Relaxed structures from a DFT study of N on O's site in amorphous Ga-Zn oxide (Ga:Zn = 1:2)

They can include metastable forms and reference structures, such as a clean host or a free molecule. Learned potentials proposed many of the starting structures, and made any amorphous part.

A periodic cell (Ga24NO83Zn48, charge +1), relaxed in r2SCAN:
156
Lattice="12.67 0 0 0 12.67 0 0 0 12.67" pbc="T T T"
Ga 0.594 9.296 0.068
O 8.713 9.874 0.052
Zn 3.528 10.69 0.103
O 6.73 11.614 0.128
O 6.749 7.902 0.339
Zn 5.864 0.558 0.724
O 11.85 10.333 0.671
Zn 7.147 6.12 0.912
O 4.102 12.351 0.883
Zn 10.251 9.269 1.05
Zn 6.926 9.882 0.992
O 11.922 0.942 1.099
Zn 8.823 3.786 1.096
Ga 10.07 0.654 1.195
Zn 1.023 6.035 1.293
Ga 10.313 6.235 1.298
O 1.205 8.006 1.255
Zn 4.315 5.704 1.481
O 8.936 2.01 1.676
O 3.046 10.093 1.915
Zn 12.121 11.794 1.974
O 8.741 5.579 2.068
O 2.624 5.392 2.196
O 11.926 5.787 2.199
O 6.177 1.122 2.516
O 5.885 6.165 2.499
O 10.209 12.04 2.524
O 10.335 7.969 2.559
Zn 4.446 11.257 2.571
Ga 2.205 8.769 2.739
O 5.992 9.934 2.689
Ga 7.731 1.839 3.1
Zn 5.635 8.016 3.186
O 0.719 11.44 3.27
Zn 12.058 7.483 3.438
Zn 7.374 5.266 3.491
O 3.683 8.01 3.644
Zn 12.012 4.46 3.66
Zn 4.889 1.623 3.837
Ga 2.743 4.546 3.779
O 7.193 3.401 3.893
O 3.891 12.502 3.946
Zn 2.019 12.591 3.906
Zn 9.167 8.078 4.02
O 0.788 8.71 3.965
O 3.644 3.017 4.109
Ga 9.917 11.994 4.346
O 8.595 0.9 4.409
O 1.056 3.983 4.424
Zn 6.898 10.228 4.381
O 10.492 3.766 4.508
O 7.303 8.18 4.491
Ga 0.151 10.363 4.65
O 11.015 10.356 4.797
O 12.011 6.262 5.035
O 8.573 10.874 5.027
Zn 10.171 2.084 5.236
O 1.291 0.953 5.343
O 2.939 5.646 5.311
O 8.128 5.635 5.315
Zn 2.21 2.556 5.424
Ga 3.632 7.412 5.361
O 10.854 0.364 5.59
Zn 10.066 5.271 5.595
O 5.618 1.198 5.795
Zn 7.479 3.753 5.783
Zn 0.98 5.445 5.795
O 5.342 6.8 5.789
O 5.704 10.695 5.811
Zn 4.464 12.136 5.775
O 9.808 8.047 5.871
Zn 7.581 0.884 6.075
Ga 7.149 7.09 6.051
O 1.12 10.903 6.126
Ga 9.635 9.874 6.2
Zn 11.553 7.456 6.514
Zn 4.643 5.179 6.628
O 8.764 2.569 6.704
O 2.71 8.114 6.73
O 5.936 3.801 6.949
Ga 1.491 12.614 6.853
O 3.156 2.854 7.097
Ga 4.865 2.178 7.172
O 3.304 12.572 7.254
O 10.621 5.753 7.436
Zn 1.687 9.578 7.37
O 8.044 9.566 7.432
Ga 6.645 10.799 7.356
Zn 11.197 12.44 7.354
O 7.635 12.374 7.569
O 0.925 5.206 7.739
O 0.043 8.36 7.722
O 10.61 10.579 7.653
O 7.435 6.702 7.849
Zn 2.168 6.911 8.099
O 0.256 0.183 8.196
O 3.683 5.624 8.207
Ga 9.646 2.662 8.337
O 11.435 3.128 8.42
Zn 2.5 4.023 8.409
Ga 11.911 4.887 8.454
Zn 9.258 6.531 8.511
Ga 11.563 9.395 8.705
O 10.066 0.877 8.786
O 5.637 1.963 8.837
Zn 6.699 3.633 8.816
O 5.504 10.726 8.768
Zn 3.786 11.665 8.897
O 2.308 10.334 9.074
Ga 8.513 12.62 9.149
O 10.11 8.241 9.213
Ga 8.658 9.449 9.16
Zn 12.154 1.472 9.488
O 8.537 3.573 9.466
Ga 6.781 6.695 9.611
O 5.859 4.92 10.007
O 5.128 7.38 10.03
O 11.896 5.696 10.143
Ga 4.055 5.787 10.057
O 2.419 7.193 10.056
Zn 5.563 9.46 10.126
O 8.958 11.033 10.059
O 7.36 8.667 10.182
Zn 0.982 11.239 10.196
O 2.655 4.432 10.301
Ga 5.673 0.974 10.384
O 8.476 6.351 10.395
N 12.057 9.967 10.411
Zn 2.712 9.038 10.524
O 4.116 12.667 10.516
O 7.423 0.4 10.557
Zn 1.139 6.027 10.739
Zn 10.961 7.307 10.829
O 12.6 0.001 10.98
O 12.513 2.67 11.069
Zn 8.688 4.584 11.131
O 12.437 8.666 11.111
O 4.365 9.333 11.645
Zn 11.172 11.326 11.557
Zn 11.742 4.29 11.701
Zn 1.877 3.5 11.754
Zn 5.662 3.943 11.789
Zn 8.348 8.086 11.818
Ga 8.229 11.602 11.784
O 5.32 2.02 11.949
O 1.83 10.306 11.855
Zn 3.475 0.858 12.138
Zn 5.07 7.584 12.072
O 9.783 12.507 12.249
Ga 0.233 1.281 12.27
O 4.508 5.687 12.254
O 0.8 5.06 12.355
O 1.954 1.842 12.63
O 7.345 4.437 12.612
O 10.154 4.685 12.611
O 10.168 7.49 12.584

A periodic cell (Ga24NO83Zn48, charge +1), relaxed in HSE06:
156
Lattice="12.67 0 0 0 12.67 0 0 0 12.67" pbc="T T T"
Ga 0.587 9.29 0.074
O 8.719 9.878 0.057
Zn 3.528 10.665 0.106
O 6.747 11.617 0.135
O 6.755 7.894 0.336
Zn 5.868 0.553 0.726
O 11.853 10.329 0.68
Zn 7.145 6.112 0.917
O 4.111 12.332 0.871
Zn 10.254 9.259 1.049
Zn 6.933 9.884 0.997
O 11.925 0.945 1.093
Zn 8.828 3.782 1.077
Ga 10.076 0.661 1.201
Zn 1.024 6.029 1.292
Ga 10.309 6.231 1.295
O 1.201 8.003 1.256
Zn 4.317 5.682 1.489
O 8.945 2.014 1.686
O 3.053 10.074 1.916
Zn 12.123 11.8 1.978
O 8.743 5.571 2.058
O 2.623 5.374 2.196
O 11.921 5.787 2.193
O 6.178 1.148 2.508
O 5.887 6.161 2.499
O 10.219 12.057 2.532
O 10.324 7.967 2.565
Zn 4.438 11.251 2.57
Ga 2.2 8.764 2.739
O 5.998 9.929 2.693
Ga 7.733 1.839 3.101
Zn 5.63 8.013 3.19
O 0.728 11.443 3.265
Zn 12.048 7.484 3.437
Zn 7.386 5.259 3.486
Zn 12.007 4.452 3.65
O 3.672 8.001 3.645
Zn 4.883 1.616 3.834
Ga 2.728 4.535 3.775
O 7.204 3.4 3.894
O 3.886 12.498 3.943
Zn 2.011 12.613 3.899
Zn 9.169 8.108 4.04
O 0.781 8.719 3.953
O 3.626 3.008 4.093
Ga 9.923 11.993 4.349
O 8.582 0.893 4.41
O 1.048 3.98 4.424
Zn 6.894 10.222 4.395
O 10.498 3.77 4.517
O 7.296 8.176 4.5
Ga 0.16 10.372 4.646
O 11.03 10.37 4.809
O 12.01 6.269 5.037
O 8.591 10.852 5.006
Zn 10.151 2.087 5.233
O 1.294 0.956 5.347
O 2.931 5.637 5.3
O 8.129 5.638 5.316
Zn 2.211 2.558 5.429
Ga 3.62 7.4 5.356
O 10.843 0.37 5.587
Zn 10.074 5.28 5.593
O 5.611 1.204 5.799
Zn 7.479 3.757 5.782
Zn 0.971 5.438 5.792
O 5.328 6.793 5.785
O 5.713 10.712 5.821
Zn 4.46 12.141 5.773
O 9.82 8.068 5.88
Ga 7.131 7.077 6.04
Zn 7.575 0.883 6.081
O 1.127 10.906 6.121
Ga 9.644 9.889 6.212
Zn 11.559 7.464 6.517
Zn 4.634 5.169 6.62
O 8.76 2.572 6.708
O 2.696 8.102 6.718
O 5.936 3.801 6.948
Ga 1.49 12.613 6.85
O 3.163 2.855 7.1
Ga 4.869 2.183 7.174
O 3.295 12.565 7.252
O 10.623 5.762 7.439
Zn 1.684 9.576 7.366
O 8.054 9.592 7.443
Ga 6.645 10.805 7.366
Zn 11.193 12.454 7.352
O 7.63 12.379 7.58
O 0.918 5.202 7.739
O 0.032 8.385 7.726
O 10.613 10.591 7.662
O 7.428 6.725 7.837
Zn 2.189 6.905 8.101
O 0.252 0.208 8.179
O 3.688 5.612 8.206
Ga 9.641 2.662 8.34
O 11.422 3.14 8.43
Zn 2.495 4.024 8.409
Ga 11.905 4.892 8.454
Zn 9.254 6.566 8.488
Ga 11.559 9.41 8.714
O 10.055 0.883 8.789
O 5.634 1.962 8.836
Zn 6.695 3.626 8.817
O 5.495 10.715 8.762
Zn 3.782 11.663 8.896
O 2.303 10.332 9.076
O 10.108 8.257 9.219
Ga 8.659 9.46 9.165
Ga 8.508 12.624 9.157
Zn 12.157 1.475 9.489
O 8.53 3.559 9.468
Ga 6.787 6.691 9.601
O 5.861 4.92 10.004
O 5.138 7.367 10.024
O 11.903 5.698 10.14
Ga 4.065 5.779 10.051
O 2.427 7.184 10.054
Zn 5.572 9.451 10.119
O 8.948 11.04 10.066
O 7.367 8.665 10.178
Zn 0.981 11.216 10.222
O 2.666 4.427 10.303
Ga 5.669 0.978 10.383
O 8.477 6.351 10.372
N 12.051 9.953 10.428
O 4.111 0.014 10.504
Zn 2.716 9.031 10.519
O 7.415 0.398 10.558
Zn 1.151 6.004 10.724
Zn 10.96 7.308 10.827
O 12.61 0.001 10.984
O 12.518 2.666 11.074
Zn 8.684 4.591 11.121
O 12.417 8.684 11.118
O 4.367 9.322 11.631
Zn 11.182 11.335 11.57
Zn 11.751 4.292 11.699
Zn 1.876 3.5 11.761
Zn 5.665 3.944 11.792
Zn 8.345 8.098 11.82
Ga 8.237 11.607 11.792
O 5.321 2.018 11.947
O 1.828 10.283 11.862
Zn 3.487 0.858 12.145
Zn 5.083 7.577 12.059
Ga 0.24 1.28 12.269
O 4.52 5.681 12.264
O 9.783 12.511 12.262
O 0.807 5.059 12.353
O 1.958 1.837 12.625
O 7.35 4.434 12.603
O 10.159 4.683 12.602
O 10.162 7.481 12.584

A periodic cell (Ga24NO83Zn48, net moment 1 μB), relaxed in r2SCAN:
156
Lattice="12.67 0 0 0 12.67 0 0 0 12.67" pbc="T T T"
O 2.018 1.977 0.019
Ga 0.539 9.145 0.047
O 8.694 9.918 0.051
Zn 3.448 10.671 0.101
O 6.736 11.653 0.122
O 6.721 7.922 0.364
O 11.845 10.309 0.601
Zn 5.842 0.58 0.698
O 4.077 12.347 0.834
Zn 7.153 6.131 0.904
Zn 10.237 9.27 1.015
Zn 6.911 9.919 0.983
O 11.958 0.945 1.102
Zn 8.839 3.802 1.081
Ga 10.104 0.68 1.19
Zn 1.046 6.044 1.272
Ga 10.315 6.243 1.296
O 1.191 8.005 1.405
Zn 4.334 5.694 1.501
O 8.959 2.027 1.67
O 3.04 10.122 1.943
Zn 12.132 11.747 1.923
O 8.745 5.583 2.074
O 2.638 5.385 2.195
O 11.938 5.783 2.179
O 6.184 1.127 2.497
O 5.901 6.172 2.513
O 10.379 7.978 2.549
Zn 4.46 11.285 2.536
O 10.226 12.046 2.501
O 5.99 9.952 2.682
Ga 2.217 8.8 2.796
Ga 7.742 1.843 3.08
Zn 5.648 8.025 3.187
O 0.693 11.445 3.274
Zn 12.122 7.502 3.4
Zn 7.382 5.267 3.49
Zn 12.034 4.482 3.655
O 3.708 8.046 3.681
Zn 4.907 1.635 3.827
Ga 2.755 4.556 3.782
O 7.202 3.398 3.886
O 3.896 12.52 3.922
Zn 2.024 12.581 3.867
Zn 9.193 8.066 3.992
O 0.813 8.73 4.046
O 3.667 3.03 4.101
Ga 9.931 11.995 4.326
O 8.615 0.909 4.386
O 1.073 3.982 4.43
Zn 6.893 10.234 4.372
O 10.519 3.761 4.501
O 7.33 8.19 4.474
Ga 0.131 10.377 4.669
O 10.991 10.345 4.752
O 12.049 6.266 5.014
O 8.558 10.902 5.009
Zn 10.205 2.078 5.231
O 1.314 0.944 5.314
O 8.149 5.638 5.304
O 2.961 5.657 5.307
Zn 2.233 2.547 5.41
Ga 3.651 7.425 5.389
O 10.866 0.351 5.585
Zn 10.085 5.264 5.585
O 5.634 1.194 5.774
Zn 7.523 3.75 5.773
Zn 0.999 5.436 5.812
O 5.373 6.823 5.794
O 5.683 10.689 5.798
Zn 4.457 12.146 5.756
O 9.804 8.04 5.854
Ga 7.188 7.108 6.049
Zn 7.603 0.873 6.05
Ga 9.606 9.87 6.162
O 1.076 10.905 6.161
Zn 11.561 7.454 6.49
Zn 4.682 5.182 6.607
O 8.792 2.557 6.695
O 2.711 8.1 6.76
Ga 1.484 12.622 6.84
O 5.974 3.805 6.93
O 3.189 2.839 7.071
Ga 4.904 2.192 7.151
O 3.295 12.542 7.24
Ga 6.623 10.795 7.344
O 10.652 5.743 7.409
O 8.007 9.544 7.402
Zn 1.678 9.567 7.386
Zn 11.182 12.438 7.377
O 7.609 12.372 7.548
O 10.561 10.579 7.591
O 0.024 8.366 7.718
O 0.957 5.161 7.751
O 7.473 6.697 7.839
Zn 2.182 6.856 8.106
O 0.252 0.244 8.168
O 3.713 5.605 8.174
Ga 9.679 2.64 8.336
O 11.468 3.098 8.391
Zn 2.564 3.982 8.436
Ga 11.929 4.864 8.457
Zn 9.302 6.511 8.514
Ga 11.535 9.413 8.674
O 10.05 0.853 8.781
O 5.683 1.964 8.808
Zn 6.74 3.636 8.807
O 5.504 10.726 8.772
Zn 3.788 11.666 8.897
Ga 8.637 9.449 9.132
O 2.349 10.302 9.085
Ga 8.477 12.63 9.133
O 10.101 8.265 9.211
Zn 12.258 1.501 9.513
O 8.58 3.574 9.456
Ga 6.805 6.687 9.601
O 5.926 4.935 9.991
Ga 4.07 5.756 10.035
O 5.141 7.363 10.027
O 8.863 11.035 10.034
O 11.787 5.67 10.111
O 2.47 7.089 10.054
Zn 5.545 9.439 10.114
O 7.351 8.653 10.166
N 11.961 10.369 10.166
Zn 1.041 11.239 10.218
O 3.021 4.183 10.29
Ga 5.668 1.005 10.375
O 8.511 6.35 10.371
O 4.095 0.051 10.49
Zn 2.717 8.965 10.51
O 7.422 0.445 10.555
Zn 0.9 6.444 10.894
Zn 10.871 7.329 10.862
O 0.111 0.085 11.046
O 12.544 2.713 11.072
Zn 8.723 4.595 11.123
O 12.596 8.02 11.425
O 4.358 9.332 11.644
Zn 11.243 11.461 11.557
Zn 1.968 3.621 11.726
Zn 11.785 4.346 11.672
Zn 5.662 3.964 11.769
Zn 8.291 8.131 11.825
O 1.786 10.178 11.843
Ga 8.238 11.629 11.777
O 5.335 2.036 11.948
Zn 3.461 0.915 12.12
Zn 5.058 7.58 12.068
O 9.796 12.55 12.235
Ga 0.316 1.385 12.32
O 0.866 5.109 12.302
O 4.559 5.685 12.288
O 7.365 4.45 12.598
O 10.19 4.694 12.617
O 10.022 7.496 12.612

A periodic cell (Ga24NO83Zn48, net moment 1 μB), relaxed in HSE06:
156
Lattice="12.67 0 0 0 12.67 0 0 0 12.67" pbc="T T T"
O 2.02 1.976 0.013
Ga 0.539 9.139 0.052
O 8.699 9.922 0.06
Zn 3.451 10.648 0.102
O 6.748 11.652 0.127
O 6.725 7.916 0.36
O 11.851 10.302 0.609
Zn 5.847 0.574 0.702
O 4.084 12.331 0.826
Zn 7.148 6.122 0.907
Zn 10.241 9.261 1.015
Zn 6.917 9.921 0.99
O 11.961 0.949 1.095
Zn 8.845 3.798 1.061
Ga 10.11 0.689 1.199
Zn 1.044 6.037 1.274
Ga 10.31 6.238 1.291
O 1.194 8 1.404
Zn 4.336 5.673 1.512
O 8.967 2.033 1.682
O 3.054 10.096 1.941
Zn 12.135 11.753 1.928
O 8.746 5.576 2.063
O 2.636 5.365 2.194
O 11.931 5.783 2.173
O 6.187 1.147 2.491
O 5.904 6.169 2.514
Zn 4.45 11.277 2.537
O 10.239 12.065 2.51
O 10.366 7.976 2.554
O 5.997 9.947 2.689
Ga 2.214 8.792 2.795
Ga 7.744 1.843 3.083
Zn 5.642 8.023 3.192
O 0.708 11.447 3.266
Zn 12.111 7.502 3.398
Zn 7.394 5.259 3.483
Zn 12.027 4.475 3.645
O 3.698 8.035 3.684
Zn 4.901 1.626 3.825
Ga 2.738 4.538 3.775
O 7.208 3.396 3.886
O 3.891 12.514 3.922
Zn 2.015 12.607 3.867
Zn 9.193 8.088 4.011
O 0.805 8.739 4.031
O 3.647 3.016 4.085
Ga 9.939 11.995 4.329
O 8.603 0.902 4.388
O 1.063 3.975 4.427
Zn 6.89 10.227 4.388
O 10.522 3.766 4.508
O 7.321 8.184 4.487
Ga 0.143 10.386 4.661
O 11.008 10.361 4.761
O 12.048 6.271 5.013
O 8.576 10.882 4.99
Zn 10.184 2.082 5.229
O 1.315 0.948 5.324
O 2.951 5.644 5.293
O 8.149 5.639 5.304
Zn 2.233 2.55 5.419
Ga 3.639 7.407 5.383
O 10.858 0.359 5.582
Zn 10.092 5.271 5.585
O 5.628 1.199 5.778
Zn 7.519 3.753 5.771
Zn 0.991 5.425 5.805
O 5.357 6.808 5.789
O 5.694 10.703 5.81
Zn 4.455 12.149 5.756
O 9.82 8.062 5.859
Ga 7.166 7.09 6.038
Zn 7.597 0.873 6.057
Ga 9.615 9.883 6.172
O 1.088 10.907 6.153
Zn 11.569 7.459 6.491
Zn 4.666 5.165 6.596
O 8.787 2.561 6.698
O 2.694 8.084 6.746
Ga 1.485 12.619 6.841
O 5.972 3.803 6.929
O 3.196 2.843 7.074
Ga 4.907 2.194 7.155
O 3.289 12.538 7.238
O 10.653 5.752 7.411
Zn 1.68 9.565 7.38
O 8.022 9.572 7.417
Ga 6.627 10.8 7.356
Zn 11.18 12.454 7.374
O 10.568 10.592 7.593
O 7.603 12.378 7.56
O 0.948 5.158 7.747
O 0.016 8.386 7.721
O 7.467 6.723 7.828
Zn 2.192 6.848 8.107
O 0.251 0.261 8.156
O 3.714 5.598 8.17
Ga 9.673 2.64 8.337
O 11.454 3.109 8.398
Zn 2.559 3.984 8.438
Ga 11.923 4.869 8.454
Zn 9.299 6.546 8.494
Ga 11.53 9.426 8.673
O 10.037 0.858 8.781
O 5.679 1.961 8.808
Zn 6.735 3.628 8.809
O 5.497 10.715 8.767
Zn 3.787 11.665 8.897
Ga 8.639 9.46 9.143
O 2.344 10.302 9.084
Ga 8.472 12.633 9.142
O 10.103 8.281 9.219
Zn 12.259 1.503 9.514
O 8.572 3.558 9.457
Ga 6.81 6.681 9.59
O 5.928 4.936 9.985
Ga 4.077 5.75 10.022
O 5.15 7.351 10.021
O 8.857 11.043 10.043
O 11.794 5.67 10.107
O 2.475 7.085 10.051
Zn 5.555 9.429 10.108
O 7.358 8.652 10.165
N 11.948 10.378 10.169
Zn 1.041 11.229 10.236
O 3.026 4.188 10.29
O 8.511 6.349 10.348
Ga 5.664 1.007 10.376
O 4.09 0.065 10.481
Zn 2.717 8.964 10.505
O 7.413 0.441 10.556
Zn 0.903 6.447 10.894
Zn 10.88 7.329 10.864
O 0.116 0.087 11.053
O 12.547 2.71 11.075
Zn 8.719 4.601 11.112
O 12.599 8.014 11.437
O 4.357 9.319 11.63
Zn 11.255 11.478 11.581
Zn 1.973 3.626 11.729
Zn 11.795 4.349 11.666
Zn 5.663 3.966 11.771
Zn 8.288 8.143 11.831
O 1.783 10.165 11.848
Ga 8.244 11.633 11.786
O 5.336 2.033 11.947
Zn 3.474 0.916 12.129
Zn 5.07 7.571 12.056
Ga 0.322 1.388 12.318
O 0.871 5.11 12.3
O 4.573 5.679 12.304
O 9.791 12.556 12.251
O 7.37 4.447 12.588
O 10.194 4.694 12.608
O 10.018 7.491 12.611

A periodic cell (Ga24NO83Zn48, charge -1), relaxed in r2SCAN:
156
Lattice="12.67 0 0 0 12.67 0 0 0 12.67" pbc="T T T"
O 6.724 11.667 0.082
Zn 3.457 10.572 0.192
O 6.775 7.909 0.321
Ga 0.646 9.036 0.373
Zn 5.82 0.582 0.674
O 11.904 10.212 0.708
O 4.076 12.293 0.819
Zn 7.216 6.133 0.89
Zn 6.907 9.912 0.919
Zn 10.198 9.328 1.033
Ga 10.072 0.631 1.131
O 11.926 0.871 1.079
Zn 8.928 3.832 1.124
Zn 1.04 6.046 1.147
Ga 10.405 6.288 1.202
Zn 4.373 5.657 1.481
O 8.964 2.015 1.626
O 1.213 7.951 1.81
Zn 12.106 11.713 1.925
O 8.82 5.651 2.039
O 2.662 5.377 2.121
O 11.97 5.776 2.133
O 2.941 10.179 2.066
O 10.145 11.983 2.442
O 6.146 1.218 2.453
O 5.926 6.198 2.481
O 10.477 8.018 2.514
O 5.967 9.995 2.607
Zn 4.441 11.312 2.566
Ga 7.726 1.894 3.033
Ga 2.289 8.845 3.067
Zn 5.694 8.045 3.194
Zn 12.261 7.546 3.327
O 0.576 11.487 3.369
Zn 7.448 5.367 3.483
Zn 12.043 4.504 3.6
Zn 4.861 1.715 3.79
O 7.277 3.477 3.839
Ga 2.755 4.68 3.782
Zn 9.257 8.128 3.895
O 3.843 8.193 3.852
Zn 1.975 12.584 3.863
O 3.853 12.602 3.893
O 3.657 3.131 4.078
O 8.578 0.936 4.339
O 7.39 8.263 4.344
O 0.847 8.776 4.275
Zn 6.847 10.28 4.309
Ga 9.864 12.004 4.265
O 1.071 4.062 4.423
O 10.54 3.759 4.456
O 10.893 10.29 4.747
Ga 0.047 10.391 4.755
O 11.953 6.343 4.981
O 8.481 10.976 5.002
Zn 10.198 2.081 5.177
O 2.846 5.876 5.206
O 1.327 0.992 5.308
O 8.199 5.71 5.29
Zn 2.223 2.621 5.367
O 10.856 0.338 5.485
Zn 10.123 5.265 5.546
Ga 3.781 7.451 5.527
O 5.615 1.282 5.741
Zn 7.59 3.81 5.732
Zn 0.965 5.6 5.743
O 5.617 10.778 5.707
Zn 4.398 12.255 5.748
O 5.564 7.053 5.915
O 9.57 8.044 5.869
Zn 7.568 0.88 6.01
Ga 7.486 7.344 6.08
Ga 9.511 9.912 6.13
O 0.959 10.945 6.245
Zn 11.409 7.473 6.496
O 8.804 2.554 6.657
Ga 1.442 12.663 6.835
O 2.833 8.17 6.897
O 6.114 3.86 6.984
Ga 4.947 2.342 7.109
O 3.175 2.754 7.061
Zn 5.399 5.62 7.148
O 3.224 12.444 7.243
O 7.83 9.466 7.296
Ga 6.499 10.793 7.285
Zn 11.128 12.464 7.295
O 10.64 5.738 7.407
Zn 1.613 9.55 7.393
O 7.535 12.345 7.495
O 12.556 8.494 7.596
O 10.402 10.651 7.58
O 1.017 5.22 7.68
O 7.441 6.568 7.858
O 0.159 0.287 8.1
Zn 2.288 6.828 8.115
O 3.84 5.596 8.199
Ga 9.719 2.67 8.284
O 11.506 3.106 8.267
Zn 2.624 4.015 8.326
Ga 11.993 4.87 8.401
Ga 11.413 9.481 8.645
O 10.001 0.862 8.714
Zn 9.363 6.424 8.683
O 5.405 10.662 8.722
O 5.695 1.979 8.774
Zn 6.842 3.57 8.875
Zn 3.669 11.58 8.905
O 9.974 8.27 9.031
Ga 8.537 9.42 9.032
Ga 8.435 12.626 9.059
O 2.256 10.203 9.176
Zn 12.2 1.462 9.452
O 8.682 3.619 9.459
Ga 6.805 6.672 9.642
O 8.767 11.013 9.945
O 5.95 4.886 10.001
O 5.119 7.318 10.045
O 11.885 5.612 10.063
Ga 4.07 5.685 10.115
O 2.45 7.009 10.082
O 7.299 8.64 10.129
Zn 5.501 9.413 10.096
O 2.997 4.126 10.224
Ga 5.64 0.998 10.326
O 4.104 0.002 10.439
N 11.828 9.884 10.382
Zn 0.876 10.884 10.392
O 7.405 0.458 10.498
O 8.453 6.349 10.455
Zn 2.732 8.858 10.575
Zn 0.896 6.269 10.879
O 12.284 2.527 11.049
O 0.053 12.542 11.012
Zn 11.278 8.15 11.108
Zn 8.808 4.607 11.166
Zn 11.138 11.335 11.435
Zn 11.81 4.296 11.596
Zn 2.067 3.489 11.712
Zn 8.352 8.092 11.744
O 4.382 9.291 11.684
Ga 8.199 11.625 11.703
Zn 5.736 3.915 11.78
O 5.312 2.007 11.915
O 1.806 9.979 11.982
Zn 3.42 0.768 12.062
O 0.133 7.524 12.146
Zn 5.112 7.537 12.073
Ga 0.223 1.236 12.229
O 4.562 5.637 12.247
O 9.778 12.507 12.167
O 0.919 4.878 12.302
O 1.945 1.809 12.554
O 7.409 4.421 12.63
O 10.242 4.703 12.61
O 10.073 7.579 12.556
O 8.684 9.924 12.657

A periodic cell (Ga24NO83Zn48, charge -1), relaxed in HSE06:
156
Lattice="12.67 0 0 0 12.67 0 0 0 12.67" pbc="T T T"
O 6.736 11.666 0.091
Zn 3.46 10.557 0.187
O 6.779 7.903 0.316
Ga 0.647 9.034 0.372
Zn 5.826 0.578 0.679
O 11.911 10.202 0.721
O 4.085 12.279 0.812
Zn 7.212 6.126 0.892
Zn 6.915 9.913 0.928
Zn 10.206 9.316 1.033
Ga 10.078 0.637 1.14
O 11.928 0.875 1.072
Zn 8.926 3.824 1.099
Zn 1.039 6.037 1.161
Ga 10.397 6.28 1.198
Zn 4.375 5.641 1.482
O 8.971 2.017 1.637
O 1.212 7.946 1.804
Zn 12.107 11.716 1.926
O 8.817 5.639 2.026
O 2.668 5.363 2.124
O 11.958 5.772 2.129
O 2.956 10.15 2.055
O 6.15 1.233 2.451
O 5.928 6.194 2.48
O 10.46 8.013 2.522
O 10.157 12 2.453
O 5.976 9.988 2.617
Zn 4.43 11.302 2.564
Ga 7.729 1.89 3.037
Ga 2.284 8.836 3.06
Zn 5.689 8.04 3.202
Zn 12.249 7.545 3.323
O 0.59 11.488 3.361
Zn 7.457 5.351 3.473
Zn 12.042 4.488 3.589
Zn 4.857 1.702 3.79
O 7.281 3.469 3.842
Ga 2.749 4.664 3.778
Zn 9.264 8.147 3.922
O 3.831 8.185 3.852
Zn 1.963 12.614 3.863
O 3.846 12.592 3.894
O 3.644 3.117 4.066
O 8.571 0.93 4.343
O 0.84 8.785 4.255
Zn 6.845 10.273 4.327
Ga 9.873 12.001 4.272
O 1.069 4.057 4.417
O 7.385 8.257 4.361
O 10.547 3.759 4.463
Ga 0.055 10.4 4.746
O 10.904 10.298 4.759
O 11.956 6.348 4.984
O 8.496 10.962 4.991
Zn 10.183 2.081 5.175
O 2.846 5.862 5.195
O 1.327 0.999 5.318
O 8.205 5.707 5.284
Zn 2.226 2.624 5.378
O 10.851 0.343 5.484
Zn 10.139 5.273 5.543
Ga 3.767 7.44 5.519
O 5.609 1.282 5.747
Zn 7.59 3.811 5.732
Zn 0.964 5.587 5.737
O 5.627 10.788 5.721
Zn 4.395 12.251 5.747
O 5.548 7.034 5.907
O 9.575 8.057 5.881
Zn 7.563 0.879 6.016
Ga 7.468 7.318 6.064
Ga 9.51 9.92 6.146
O 0.97 10.947 6.233
Zn 11.414 7.481 6.498
O 8.803 2.558 6.66
Ga 1.44 12.661 6.833
O 2.813 8.152 6.883
O 6.111 3.854 6.98
Ga 4.947 2.335 7.115
O 3.184 2.763 7.067
Zn 5.367 5.597 7.127
O 3.217 12.447 7.24
O 7.843 9.499 7.314
Ga 6.503 10.803 7.298
Zn 11.125 12.475 7.296
O 10.647 5.743 7.41
Zn 1.612 9.55 7.39
O 7.531 12.354 7.509
O 12.55 8.507 7.605
O 10.409 10.658 7.584
O 1.011 5.211 7.674
O 7.443 6.59 7.846
O 0.16 0.299 8.091
Zn 2.286 6.82 8.12
O 3.833 5.592 8.203
Ga 9.714 2.668 8.285
O 11.494 3.111 8.274
Zn 2.62 4.013 8.339
Ga 11.991 4.87 8.399
Ga 11.41 9.491 8.65
O 9.99 0.866 8.717
Zn 9.357 6.457 8.661
O 5.397 10.661 8.719
O 5.694 1.979 8.776
Zn 6.836 3.57 8.87
Zn 3.665 11.586 8.906
O 9.974 8.286 9.041
Ga 8.54 9.433 9.04
Ga 8.431 12.63 9.07
O 2.25 10.207 9.175
Zn 12.205 1.469 9.451
O 8.674 3.603 9.458
Ga 6.808 6.673 9.627
O 5.949 4.891 9.991
O 5.128 7.313 10.034
O 8.766 11.022 9.957
O 11.905 5.601 10.057
Ga 4.074 5.686 10.11
O 2.458 7.007 10.084
O 7.304 8.642 10.125
Zn 5.509 9.409 10.087
O 3.003 4.13 10.235
Ga 5.636 1.002 10.327
O 4.097 0.02 10.431
O 8.449 6.352 10.437
N 11.816 9.896 10.384
Zn 0.87 10.879 10.402
O 7.394 0.452 10.501
Zn 2.727 8.862 10.569
Zn 0.904 6.269 10.887
O 0.054 12.552 11.012
O 12.31 2.533 11.051
Zn 11.282 8.161 11.115
Zn 8.8 4.615 11.153
Zn 11.137 11.357 11.43
Zn 11.818 4.299 11.594
Zn 2.06 3.493 11.719
Zn 8.349 8.099 11.745
O 4.379 9.284 11.666
Ga 8.203 11.626 11.715
Zn 5.734 3.918 11.775
O 5.315 2.006 11.915
O 1.802 9.976 11.983
Zn 3.435 0.775 12.073
O 0.139 7.535 12.135
Zn 5.124 7.538 12.056
Ga 0.231 1.238 12.23
O 9.772 12.514 12.182
O 0.921 4.883 12.309
O 4.574 5.639 12.251
O 1.949 1.806 12.555
O 7.408 4.419 12.617
O 10.241 4.7 12.598
O 10.072 7.574 12.558
O 8.689 9.926 12.664
